intermetallic Zn2Al (I4/mmm), (109) face, slab: large / BEEF-vdW, on RPBE's structures (remark: relaxed again to a volume 8% larger than its try's) / E_ads(Cl) from BEEF-vdW -1.34 eV
palladium titanium telluride PdTi4Te8 (P-3m1), (02-21) face / BEEF-vdW, on RPBE's structures / E_ads(Cl) from BEEF-vdW -1.34 eV